## MgSn2F6 (space group #2)
r2SCAN results
compression modulus: 14 GPa

## lithium dihydrogen phosphate (space group #33)
r2SCAN+rVV10 results
ΔHf: -1.97 eV/atom
experiment: formation enthalpy -1586.6 kJ/mol, or -2.0555 eV/atom (298 K)